Task: estimate the MACE-MPA-0 (machine-learned potential) result for Sc2Sn2O7 (Fd-3m, No. 227).
Answer: Hill-averaged shear modulus GH 98.87 GPa, VRH-averaged elastic modulus E 255.4 GPa, C11 387.6 GPa, C12 112.4 GPa and C44 79.05 GPa

Task: estimate the EAM (force field) result for PtAu (P-6m2, No. 187) (remark: doubtful: it relaxed to a cell whose proportions differ from the given one's by over 8%).
Answer: Hill-averaged shear modulus GH 40.23 GPa, VRH-averaged elastic modulus E 111.6 GPa and energy relative to the CuPt-type phase 16.32 meV atom⁻¹